With LDA (VWN), we obtain for the lithium yttrium lutetium sulfide Li$_2$YLuS$_4$ (I$\bar{4}$m2, #119) (remark: doubtful: it includes the strain energy of another functional's geometry) an energy of mixing ΔE$_{mix}$ (reference states: LiLuS$_2$ and LiYS$_2$, both in space group I41/amd) of 2.704 meV/atom.

Calculations on Nb2TiSnS8 (P-1) with r2SCAN+D3(BJ) yield an atomic volume of 20.7 Å^3/atom.

Calculations on SrAg5Cd (I-4m2) (on the lattice of SrAg5In) with AM05 yield an electronic density of states near the Fermi level (within about 0.2 eV) of 0.411 states/eV per atom.

With r²SCAN, we obtain for the magnesium tantalum oxide MgTa$_2$O$_6$ (P4$_2$/mnm, #136) (+1.6% [110] uniaxial strain) an E$_{strain}$ of 3.306 meV/atom and an applied uniaxial stress (σ > 0 for tension) of 5.743 GPa.